{"compound": "orthorhombic Ag2AlF5", "space_group": "No. 71", "method": "SOGGA", "average electron effective mass [m_e]": 0.52}